MnFeAuAl<sub>3</sub> in I4/mmm / PET-OMat-S (machine-learned potential) (remark: doubtful: it relaxed to a cell whose proportions differ from the given one's by over 8%) / elastic stiffness constant C<sub>44</sub>: 54.36 GPa / polycrystalline Poisson's ratio ν (Hill average): 0.343 / aggregate compressional wave velocity V<sub>P</sub>: 4.932 km s⁻¹ / polycrystalline transverse sound velocity: 2.409 km s⁻¹ / elastic Debye temperature θ<sub>D</sub>: 335.9 K
LaRhGa<sub>3</sub> in I4mm / PET-OMAD-S (machine-learned potential) / elastic stiffness constant C<sub>44</sub>: 18.97 GPa / polycrystalline Poisson's ratio ν (Hill average): 0.385 / aggregate compressional wave velocity V<sub>P</sub>: 3.859 km s⁻¹ / polycrystalline transverse sound velocity: 1.666 km s⁻¹ / elastic Debye temperature θ<sub>D</sub>: 209.3 K
CsIrO<sub>2</sub> in R-3m / SevenNet-l3i5 (machine-learned potential) / elastic stiffness constant C<sub>44</sub>: 29.62 GPa / polycrystalline Poisson's ratio ν (Hill average): 0.308 / aggregate compressional wave velocity V<sub>P</sub>: 4.398 km s⁻¹ / polycrystalline transverse sound velocity: 2.315 km s⁻¹ / elastic Debye temperature θ<sub>D</sub>: 309.0 K
Ti<sub>3</sub>VGa<sub>2</sub>N<sub>2</sub> in P3m1 / MACE-MPA-0 (machine-learned potential) / elastic stiffness constant C<sub>44</sub>: 91.12 GPa / polycrystalline Poisson's ratio ν (Hill average): 0.250 / aggregate compressional wave velocity V<sub>P</sub>: 6.700 km s⁻¹ / polycrystalline transverse sound velocity: 3.866 km s⁻¹ / elastic Debye temperature θ<sub>D</sub>: 547.4 K
Al4BiAsSb2 in R3m / PET-OMAD-S (machine-learned potential) / elastic stiffness constant C<sub>44</sub>: 24.66 GPa / polycrystalline Poisson's ratio ν (Hill average): 0.275 / aggregate compressional wave velocity V<sub>P</sub>: 4.307 km s⁻¹ / polycrystalline transverse sound velocity: 2.398 km s⁻¹ / elastic Debye temperature θ<sub>D</sub>: 261.4 K
Ni2GaAl in Fm-3m / r2SCAN / elastic stiffness constant C<sub>44</sub>: 120.4 GPa / polycrystalline Poisson's ratio ν (Hill average): 0.337
Hg<sub>8</sub>S<sub>3</sub>SeTe<sub>4</sub> in P3m1 / PBEsol / elastic stiffness constant C<sub>44</sub>: 10.60 GPa / polycrystalline Poisson's ratio ν (Hill average): 0.377 / aggregate compressional wave velocity V<sub>P</sub>: 2.847 km s⁻¹ / polycrystalline transverse sound velocity: 1.266 km s⁻¹ / elastic Debye temperature θ<sub>D</sub>: 136.4 K
Cd2Si in Fm-3m / vdW-DF2 / elastic stiffness constant C<sub>44</sub>: 7.80 GPa / polycrystalline Poisson's ratio ν (Hill average): 0.389 / aggregate compressional wave velocity V<sub>P</sub>: 2.812 km s⁻¹ / polycrystalline transverse sound velocity: 1.201 km s⁻¹ / elastic Debye temperature θ<sub>D</sub>: 136.4 K
Al<sub>4</sub>NAs<sub>2</sub>P in R3m / GFN1-xTB (tight binding) / elastic stiffness constant C<sub>44</sub>: 23.85 GPa / polycrystalline Poisson's ratio ν (Hill average): 0.321 / hardness (Vickers, empirical estimate): 4.403 GPa / aggregate compressional wave velocity V<sub>P</sub>: 5.810 km s⁻¹ / polycrystalline transverse sound velocity: 2.984 km s⁻¹ / elastic Debye temperature θ<sub>D</sub>: 371.6 K
MoIrGe in F-43m / PBEsol / elastic stiffness constant C<sub>44</sub>: 76.65 GPa / ħω_p (directional average): 4.586 eV / ρ<sub>0λ</sub> averaged over transport directions: 9.557 10⁻¹⁶ Ω m² / polycrystalline Poisson's ratio ν (Hill average): 0.372 / aggregate compressional wave velocity V<sub>P</sub>: 5.067 km s⁻¹ / polycrystalline transverse sound velocity: 2.286 km s⁻¹
K<sub>2</sub>NiCl<sub>4</sub> in P4/mmm / PET-OMAD-S (machine-learned potential) / elastic stiffness constant C<sub>44</sub>: 6.32 GPa / polycrystalline Poisson's ratio ν (Hill average): 0.266 / aggregate compressional wave velocity V<sub>P</sub>: 3.148 km s⁻¹ / polycrystalline transverse sound velocity: 1.778 km s⁻¹ / elastic Debye temperature θ<sub>D</sub>: 194.3 K
HfPt6Ga in P4/mmm / PET-OMat-S (machine-learned potential) / elastic stiffness constant C<sub>44</sub>: 100.8 GPa / polycrystalline Poisson's ratio ν (Hill average): 0.343 / aggregate compressional wave velocity V<sub>P</sub>: 4.048 km s⁻¹ / polycrystalline transverse sound velocity: 1.979 km s⁻¹ / elastic Debye temperature θ<sub>D</sub>: 263.2 K